Simulation summary

Compound	Space group	Theory	Hole Fröhlich coupling constant	Electron Fröhlich coupling constant
monoclinic lanthanum zinc platinum oxide (La2ZnPtO6)	P2_1/c, No. 14	r²SCAN	3.0	2.3
cubic ordered In0.75Ga0.25P	P-43m, No. 215	r²SCAN	0.30	0.13